Within PBEsol, the (010) surface of IrAl3 [C2/m] (4.4 Å film) is found to have a calculated E_gap of 0.0 eV.